{"compound": "zinc-blende SiGe", "space_group": "F-43m", "system": "vacancy of Si next to interstitial H, an ordered alloy, net spin 0 μB at charge +1 and 1 μB at charge 0", "method": "DD-r2SCAN", "generalized coordinate change ΔQ, charge states +1/0 [amu^½ Å]": 3.61, "largest single-atom relaxation between charge states +1 and 0 [Å]": 0.23}